DFT results

Heusler TiCo2Al (Fm-3m, No. 225) by r2SCAN meta-GGA => magnetic moment per atom 0.2 μB/atom; vs observed: saturation moment per atom = 0.175 μB (L2_1)
TiPtPdAu(100) surface (I-4m2, No. 119), film thickness 3.9 Å by mBEEF => work function Φ 5.2 eV
TiTaW2 (F-43m), (110) surface, 4.5 Å film by AM05 => calculated energy band gap 0.0 eV
TiTa2Fe3 (P4/mmm), Mn substituting for Fe (14-fold site), 1 in 12 by DFT (PBEsol) => cell parameter a 2.989 angstrom, c lattice constant 9.004 angstrom, average nearest-neighbor distance at the 14-coordinate dopant site 2.753 angstrom, per-atom volume change ΔV/V0 -0.040 %